Calculated properties

rosiaite-type lead metaantimonate by DFT (PBEsol) (remark: doubtful) → mean lattice thermal conductivity at 300 K 5.445 W/(m K), lattice thermal conductivity across the c axis at 300 K 6.886 W/(m K), lattice thermal conductivity along the c axis at 300 K 2.564 W/(m K), mean lattice thermal conductivity at 300 K with a single isotope of each element 5.470 W/(m K)